First-principles data

Within PBEsol on rescaled r2SCAN geometries, one Ar atom captured by the N monovacancy in tantalum nitride TaN in P-62m (Ar adjacent to 5 Ta and 4 N) (remark: not checked against measurements; the small cell strains the interstitial, raising its energy) is found to have a ZPE-uncorrected E_bind(Ar_i–vacancy) with attraction taken as positive of 2.04 eV and an Eb(Ar–vacancy) for interstitial Ar (positive = bound, incl. r²SCAN ZPE) of 2.06 eV.